crystal & theory & remark & ΔE (surface-bond-breaking vs lowest-energy intact configuration) [eV] \\
\hline
Fe_2 adsorbed on F-covered α-cristobalite SiO₂(101) (4.9 F/nm²) & r2SCAN+rVV10 & this method missed its lab check; reactions weren't searched for, so a lower one may exist & -0.35 \\